First-principles data

AuCaSrSi3 (Fmmm) | DFT-LDA | density of states N(E) averaged over approximately E_F ± 0.4 eV 0.247 states/eV per atom
Au8Pt4La (I4/mmm) | MN15-L | density of states N(E) averaged over approximately E_F ± 0.4 eV 0.368 states/eV per atom
ZnMg3S2Se2 (Pm) | HSE | ΔH_mix relative to Zn2SSe (Pmn21) and Mg2SSe (Pmn21) 14.71 meV per atom
Bi2Se3 (R-3c), (0001) surface, 13.0 Å film | GGA-PBEsol | CBM depth below vacuum 3.93 eV
ScGe2TaO8 (I-4), neutral tantalum on the germanium site (site 1 of 2), supercell of 24 atoms | r²SCAN | total spin moment m_s of the cell 1 μ_B | largest local spin magnetic moment μ_spin 0.434 μ_B
MoTaSi (P-62m), antimony substitutional on silicon (6-fold site), 1 out of 9 | GGA-PBEsol | density of states N(E) averaged over approximately E_F ± 0.4 eV 0.365 states/eV per atom
RhAgCs2F6 (Fm-3m), (110) surface, 9.3 Å thick film | HSE12 | ionization potential (IP) 6.97 eV
Ni5CoS8 (I-4m2), neutral vacancy on the nickel sublattice (4-fold site), supercell size: 28 atoms, reference: pure elements | HSE (remark: doubtful: it includes the strain energy of another functional's geometry) | energy of formation 1.33 eV